When ZnTe (applied [110]–[001] shear of +2.25%) is calculated with MACE-MPA-0 (machine-learned potential), the energy relative to the unstrained structure is 1.357 meV per atom and the tangential stress is 0.646 GPa.
We ran DFT-PBEsol on Ga2S3 (Cm) (-0.8% uniaxial strain along [001]) and found that its energy relative to the unstrained structure is 0.230 meV per atom and its axial stress under uniaxial loading (tensile positive) is -0.257 GPa.
We ran PET-OMat-S (machine-learned potential) on W2RuCo5 (Amm2) (-1.5% strain applied along the [010] axis) and found that its energy relative to the unstrained structure is 3.504 meV per atom and its axial stress under uniaxial loading (tensile positive) is -6.205 GPa.
We ran MACE-MPA-0+D3(BJ) (machine-learned potential) on CH4N2Se (P-421m) ((001) plane strained biaxially by +3%) and found that its energy relative to the unstrained structure is 1.518 meV per atom and its half-trace of the in-plane stress tensor (compression negative) is 0.482 GPa.
We ran PET-OMat-S (machine-learned potential) on TiSi4C5 (R3m) (+2% uniaxial strain along [1-100], other dimensions held) and found that its energy relative to the unstrained structure is 5.401 meV per atom and its axial stress under uniaxial loading (tensile positive) is 7.726 GPa.
We ran rev-vdW-DF2 on HgO (P3221) ((10-10) plane strained biaxially by -1.5%) and found that its energy relative to the unstrained structure is 1.861 meV per atom and its half-trace of the in-plane stress tensor (compression negative) is -1.032 GPa.
We ran hybrid DFT (HSE06) on AgCu2In5 (Cm) ((001) plane strained biaxially by -0.8%) and found that its energy relative to the unstrained structure is 0.888 meV per atom and its half-trace of the in-plane stress tensor (compression negative) is -0.803 GPa.
When CoNiAl2 (Pmma) (+2% biaxial strain in the (010) plane, other dimensions held) is calculated with PET-OMat-S (machine-learned potential), the energy relative to the unstrained structure is 9.999 meV per atom and the half-trace of the in-plane stress tensor (compression negative) is 6.465 GPa.
We ran EAM (force field) on TiTaNiCu2 (P4/nmm) ((110) plane strained biaxially by -3.6%) (remark: doubtful: it relaxed to a cell whose proportions differ from the given one's by over 8%) and found that its energy relative to the unstrained structure is 30.93 meV per atom and its half-trace of the in-plane stress tensor (compression negative) is -10.56 GPa.
We ran DFT (r2SCAN) on Ba2HfTaO6 (P4/mmm) (+2% biaxial strain in the (110) plane) (remark: doubtful) and found that its energy relative to the unstrained structure is 12.17 meV per atom.
When CsTaAs2O8 (C2/m) (+0.5% biaxial strain in the (010) plane) is calculated with DFT (r2SCAN), the energy relative to the unstrained structure is -0.026 meV per atom and the half-trace of the in-plane stress tensor (compression negative) is 0.210 GPa.
When Cs4K2SbP (P-6m2) (+2% strain applied along the [0001] axis) is calculated with SCAN, the energy relative to the unstrained structure is 1.038 meV per atom and the axial stress under uniaxial loading (tensile positive) is 0.344 GPa.
When VAu4 (C2/m) (applied [010]–[100] shear of +1.2%) is calculated with MACE-MPA-0 (machine-learned potential), the energy relative to the unstrained structure is 0.411 meV per atom and the tangential stress is 0.637 GPa.
We ran MACE-MPA-0 (machine-learned potential) on Au3Cu7 (C2/m) (-1.2% strain applied along the [100] axis) and found that its energy relative to the unstrained structure is 0.698 meV per atom and its axial stress under uniaxial loading (tensile positive) is -1.350 GPa.
When InN (applied [1-100]–[11-20] shear of +2.25%) is calculated with DFT (r2SCAN), the energy relative to the unstrained structure is 1.395 meV per atom and the tangential stress is 1.269 GPa.
We ran GFN1-xTB (tight binding) on GaAl5P4As2 (Cm) (+1% biaxial strain in the (001) plane) and found that its energy relative to the unstrained structure is 1.578 meV per atom and its half-trace of the in-plane stress tensor (compression negative) is 1.141 GPa.
We ran DFT-PBEsol on Pb2CdSnTe4 (R3m) (-1.5% uniaxial strain along [0001], other dimensions held) and found that its energy relative to the unstrained structure is 1.537 meV per atom and its axial stress under uniaxial loading (tensile positive) is -0.995 GPa.
When Ba2IrO6 (Fm-3m) (+4.5% biaxial strain in the (110) plane, other dimensions held) is calculated with PET-OMat-S (machine-learned potential), the energy relative to the unstrained structure is 20.11 meV per atom and the half-trace of the in-plane stress tensor (compression negative) is 3.999 GPa.
When In5C3N (P63mc) ((10-10) plane strained biaxially by +1.5%) is calculated with DFT (r2SCAN), the energy relative to the unstrained structure is 3.870 meV per atom and the half-trace of the in-plane stress tensor (compression negative) is 2.564 GPa.
When ζ′-Au5Sn (applied [0001]–[1-100] shear of +3%) is calculated with DFT-PBEsol (remark: doubtful), the energy relative to the unstrained structure is 1.759 meV per atom.
We ran DFT (r2SCAN) on D019 Ti3Sn (P63/mmc) (+2% biaxial strain in the (0001) plane) and found that its energy relative to the unstrained structure is 9.818 meV per atom and its half-trace of the in-plane stress tensor (compression negative) is 4.536 GPa.
We ran DFT (r2SCAN) on chalcopyrite-type ZnGeP2 (+2% strain applied along the [110] axis) and found that its energy relative to the unstrained structure is 3.303 meV per atom and its axial stress under uniaxial loading (tensile positive) is 2.669 GPa.
When Cu4ZnHgGe2S2Se6 (Cm) (+1.5% biaxial strain in the (001) plane) is calculated with DFT-PBEsol, the energy relative to the unstrained structure is 3.330 meV per atom and the half-trace of the in-plane stress tensor (compression negative) is 1.751 GPa.
When CuAu-ordered Ga2PAs ((001) plane strained biaxially by -1%) is calculated with PET-OMat-S (machine-learned potential), the energy relative to the unstrained structure is 1.588 meV per atom and the half-trace of the in-plane stress tensor (compression negative) is -1.165 GPa.
We ran HSEsol on Mn6GaGe (P4/mmm) (+1% biaxial strain in the (100) plane) (remark: doubtful) and found that its energy relative to the unstrained structure is 1.324 meV per atom and its half-trace of the in-plane stress tensor (compression negative) is 1.322 GPa.
We ran SevenNet-0 (machine-learned potential) on InGa6Sb5As2 (R3m) ((0001) plane strained biaxially by +1.5%) and found that its energy relative to the unstrained structure is 2.992 meV per atom and its half-trace of the in-plane stress tensor (compression negative) is 1.064 GPa.
When Cs2CaZn2S4 (C2/m) (-1% strain applied along the [010] axis) is calculated with r²SCAN+D3(BJ)-ATM, the energy relative to the unstrained structure is 0.523 meV per atom and the axial stress under uniaxial loading (tensile positive) is -0.644 GPa.
We ran DFT-PBEsol on AgCdAlTe3 (Cm) ((001) plane strained biaxially by +0.8%) and found that its energy relative to the unstrained structure is 0.665 meV per atom and its half-trace of the in-plane stress tensor (compression negative) is 0.456 GPa.
We ran r²SCAN+D3(BJ) on BiSb3S2Se2Te2 (Pm) (-1.2% strain applied along the [100] axis) and found that its energy relative to the unstrained structure is 0.839 meV per atom and its axial stress under uniaxial loading (tensile positive) is -0.745 GPa.
When WMoP2Sb2 (Cm) ((001) plane strained biaxially by -2.4%) is calculated with MACE-MPA-0 (machine-learned potential), the energy relative to the unstrained structure is 13.56 meV per atom and the half-trace of the in-plane stress tensor (compression negative) is -5.197 GPa.
We ran MACE-MPA-0 (machine-learned potential) on RbYbSe2 (R-3m) (+0.5% biaxial strain in the (0001) plane) (remark: doubtful: it relaxed to a cell whose proportions differ from the given one's by over 8%) and found that its energy relative to the unstrained structure is 0.186 meV per atom and its half-trace of the in-plane stress tensor (compression negative) is 0.186 GPa.
We ran DFT (r2SCAN) on Ta3W2Mo (Cmmm) ((100) plane strained biaxially by +1%) (remark: doubtful) and found that its energy relative to the unstrained structure is 2.470 meV per atom.